DFT results

ZrPSe (space group #129) | r2SCAN | average volume per atom: 20.4 Å^3/atom